crystal  symmetry  theory  separation of the n-type and p-type Fermi-level pinning energies [eV]
monoclinic NaSiSe₂  C2/m  derived from HSE06, and from the study of doping limits (r²SCAN, against HSE06's band edges)  1.87
MgSi2B12  Cmc21  derived from HSE06, and from the study of doping limits (r²SCAN, against HSE06's band edges)  0.72
NaTl5Sr9O12  P31m  derived from HSE06, and from the study of doping limits (r²SCAN+rVV10, against HSE06's band edges)  0.83
monoclinic Al₂Zn₄AgLiO₈  Pm  derived from HSE06, and from the study of doping limits (r²SCAN, against HSE06's band edges)  0.29